Simulation summary

| Compound | Case | Functional | Remark | Energy required to break the bond at T = 0 K [eV] |
|---|---|---|---|---|
| cleavage of the ZrCl₃–F bond in gas-phase ZrFCl₃ | - | B2GP-PLYP-D3(BJ)//ωB97X-D3(BJ) | not checked against measurements | 6.50 |
| gas-phase dissociation SiF(OMe) → Si(OMe) + F | - | r2SCAN-D4//ωB97X-D3(BJ) | not checked against measurements | 6.41 |
| reaction Si₂H₅(NiPr₂)(g) → SiH₂(NiPr₂)(g) + SiH₃(g) | parent molecule: (diisopropylamino)disilane | r2SCAN-D4//ωB97X-D3(BJ) | not checked against measurements | 2.88 |
| gas-phase dissociation SiMeBr3 → SiBr3 + CH3 | - | B2GP-PLYP-D3(BJ)//ωB97X-D3(BJ) | not checked against measurements | 3.75 |
| the gas-phase dissociation Ge(O)H2 → GeH2 + O | - | r2SCAN-D4//ωB97X-D3(BJ) | not checked against measurements | 4.70 |
| the gas-phase dissociation Cr(acac)2 → Cr(acac) + acac | acac: acetylacetonato | ωB97M-V//ωB97X-D3(BJ) | not checked against measurements | 5.38 |
| the gas-phase dissociation P(O)H2 → P(O)H + H | - | B2GP-PLYP-D3(BJ)//ωB97X-D3(BJ) | not checked against measurements | 2.04 |
| gas-phase dissociation TiEtCl3 → TiEtCl2 + Cl | - | ωB97M-V//ωB97X-D3(BJ) | not checked against measurements | 4.07 |